We ran r2SCAN on Au₃Al in Immm, orthorhombic (remark: doubtful: two programs disagree under PBEsol) and found that its length of lattice vector b is 4.275 Å. We ran PBEsol on Hg₄Cd₃Se₂Te₅ in R3m, rhombohedral and found that its enthalpy of formation is -0.26 eV atom⁻¹. When HgBe₂SeTe₂ in C222, orthorhombic is calculated with HSE06 (remark: doubtful), the calculated energy band gap is 0.30 eV. We ran MACE-MPA-0 (machine-learned potential) on ScGa3Al3N7 in Cm (-4.5% uniaxial strain along [010]) and found that its E_strained − E_unstrained is 19.44 meV/atom and its uniaxial tensile stress (negative in compression) is -12.36 GPa. When ScHfZr₆ in P6̄m2, hexagonal is calculated with BEEF-vdW, the V/N is 23.3 Å^3/atom. We ran r2SCAN on SrGaB2O6 in R-3 and found that its enthalpy of formation is -2.46 eV atom⁻¹. When Hf₂Sn₃S₆Se₄ in P3m1, trigonal (external pressure of 2 GPa) is calculated with r²SCAN+D3(BJ), the V/N is 22.6 Å^3/atom. We ran r2SCAN on BaSnV2O8 in P-3m1 and found that its elastic modulus C33 is 89.34 GPa, its elastic modulus C44 is 26.57 GPa, its ν_VRH is 0.312, its v_L (polycrystal) is 5.169 km s⁻¹, its aggregate shear-wave velocity V_S is 2.702 km s⁻¹ and its Debye temperature from elastic constants is 354.2 K.